Simulation summary

When oxygen interstitial defect in amorphous In-Ga-Zn oxide of metal composition In:Ga:Zn = 1:3:6 (at a site where it rests at charge 0 as a peroxide ion, with O bonded to Ga at 1.92 Å, Zn at 2.13 Å, Zn at 2.19 Å, and O bonded to Zn at 2.08 Å, Ga at 2.08 Å, Fermi level at the conduction band minimum, against ½O2) is calculated with DD-PBE0 (remark: a learned potential made the glass; not checked against measurements, and a related check on crystals missed; a single hole may be bound too weakly; one site in one model; a lower form of another sort isn't counted), the energy required to form the defect in charge state -1 is -0.27 eV. We ran RPBE//rev-vdW-DF2 on CH₂NC(CH₃)NCH on Al/Co-terminated CoAl(110) (remark: the same calculation in rev-vdW-DF2 missed its lab check) and found that its formation energy w.r.t. CH₄(g) + NH₃(g) + H₂(g) is 6.31 eV. We ran HISS on one added water molecule (whole or as two hydroxyls) in amorphous In-Ga oxide (In:Ga = 1:1) (at a site beside a void where it rests at charge 0 as two hydroxyls, with O bonded to In at 2.12 Å, In at 2.17 Å, and O bonded to Ga at 1.99 Å, Ga at 2.09 Å, In at 2.27 Å, Fermi level at the conduction band minimum, against water vapour) (remark: a learned potential made the glass; not checked against measurements, and a related check on crystals missed; without dispersion; one site in one model; includes a lasting rearrangement of the glass) and found that its energy required to form the defect in charge state 0 is -0.55 eV. When CHNH₂ on Si-terminated NbSi₂(101̄2) is calculated with optB88-vdW//rev-vdW-DF2 (remark: the same calculation in rev-vdW-DF2 missed its lab check; the surface itself rearranges), the formation energy w.r.t. CH₄(g) + NH₃(g) + H₂(g) is 0.76 eV. When SiH3SiH2 adsorbed on Si-terminated tetragonal MoSi2(112) precovered with 12.1 O per nm² (1.24 nm² cell) is calculated with r2SCAN+rVV10//rev-vdW-DF2 (remark: the same calculation in rev-vdW-DF2 missed its lab check on clean surfaces; the surface itself rearranges; the layer has a lower arrangement that the search missed; may include a further rebuilding of the surface), the E_form using SiH₄ gas and H₂ gas as references is -0.28 eV and the shift in adsorption energy vs. the clean surface (positive if weaker) is 0.68 eV. We ran HISS on the Cl-for-O substitution in amorphous Ga-Zn oxide with 2 Ga to every 1 Zn (at an O site originally bonded to Ga at 1.84 Å, Ga at 1.86 Å, Ga at 1.87 Å, Fermi level at the conduction band minimum, against ½Cl2 and ½O2) (remark: a learned potential made the glass; not checked against measurements; one site in one model; the ion has left its site, so it's more like an interstitial near a neutral vacancy) and found that its energy required to form the defect in charge state -1 is 2.55 eV. When fluorine interstitial in melt-quenched amorphous InGaZnO₄ (270 K/ps) (at a site where it rests at charge -1 as a fluoride ion, with F bonded to Ga at 1.98 Å, In at 2.18 Å, Fermi level at the conduction band minimum, against ½F2) is calculated with HSE06 (relaxed in HSE06) (remark: a learned potential made the glass; not checked against measurements; one site in one model), the energy required to form the defect in charge state -1 is -3.34 eV. We ran HSE06 on the H interstitial at the SiO₂/Si₀.₅Ge₀.₅(001) interface (Si₀.₅Ge₀.₅ strained to Si) (2.1 Å into the Si0.5Ge0.5 from interface 1, bonded to 2 Si at charge +1, bonded to 1 Si at charge -1, Fermi level at the VBM of Si0.5Ge0.5, against H2 molecules) (remark: one site in one model; its depth differs with its charge; not checked against measurements) and found that its formation energy of the -1 charge state is 1.53 eV. We ran r2SCAN+rVV10//rev-vdW-DF2 on RuCl(CO)₂ on Al-terminated RuAl(100) (remark: the same calculation in rev-vdW-DF2 missed its lab check) and found that its formation energy w.r.t. Ru(s) + CH₄(g) + H₂O(g) + HCl(g) + H₂(g) is 1.42 eV. We ran optB88-vdW//rev-vdW-DF2 on CCHCH2CHCCH2CH2CHO adsorbed on Ir(111) (remark: the same calculation in rev-vdW-DF2 missed its lab check) and found that its formation energy w.r.t. CH₄(g) + H₂O(g) + H₂(g) is 6.66 eV. When interstitial F in amorphous In-Ga oxide (In:Ga = 3:1) (at a site where it rests at charge -1 as a fluoride ion, with F bonded to In at 2.12 Å, In at 2.21 Å, Fermi level at the conduction band minimum, against ½F2) is calculated with HISS (remark: a learned potential made the glass; not checked against measurements; one site in one model), the energy required to form the defect in charge state -1 is -3.53 eV. When interstitial H near the interface of amorphous Al2O3 on amorphous InGaZn4O7 (6.9 Å into the amorphous InGaZn4O7 from interface 2, bonded to 1 O at charge +1, bonded to 1 In + 1 Zn at charge -1, Fermi level at the VBM of amorphous InGaZn4O7, against H2 molecules) is calculated with r2SCAN (remark: one site in one model; not checked against measurements), the formation energy of the -1 charge state is 1.88 eV.